Computed values

Compound & Symmetry & Theory & Result \\
\hline
Tl3WF7 & R3m & r²SCAN+U & site-projected magnetic moment of W 0.97 μB \\
CTaTi$_2$Zn & P4/mmm, #123 & r²SCAN & B$_0$ 180 GPa \\
SrCu(OH)$_4$·H$_2$O & P2/c, #13 & r²SCAN & pressure coefficient of the band gap dE_g/dP -0.4 meV/GPa; calculated hydrostatic deformation potential of the gap (dE_g/dlnV) 0.02 eV; calculated change in the smallest direct energy gap per unit volumetric strain 0.02 eV; logarithmic volume derivative of the magnetic moment 0.09; bulk modulus under hydrostatic loading 41.0 GPa \\
Ce$_2$CuTc$_3$ & C2/m, #12 & r²SCAN & NN Tc–Tc separation 2.55 Å; distance between the nearest technetium and copper atoms 2.72 Å; distance between the nearest cerium and technetium atoms 2.94 Å \\
AlGa$_6$Zr & Cmmm, #65 & r²SCAN & average volume per atom 17.6 Å^3/atom \\
C12H9ClN4O3 & Cc & r²SCAN+rVV10 shifted to the HSE06 gap & long-wavelength refractive index 1.87; electronic dielectric constant 3.48; refractive index n (λ = 589 nm) 2.01; long-wavelength birefringence 0.254; birefringence (λ = 589 nm) 0.357; Abbe no. 4.9 \\
AuAlS2 & Cc & r²SCAN & distance between the nearest aluminum and sulfur atoms 2.27 Å; distance between the nearest gold and sulfur atoms 2.32 Å \\
GeNNi$_2$Sr & Cmcm, #63 & r²SCAN & strontium 4d density of states at the Fermi energy per eV per strontium atom 0.20; nickel 3d density of states at the Fermi energy per eV per nickel atom 0.62; germanium 4s density of states at the Fermi energy per eV per germanium atom 0.041; germanium 4p density of states at the Fermi energy per eV per germanium atom 0.34; nitrogen 2p density of states at the Fermi energy per eV per nitrogen atom 0.47 \\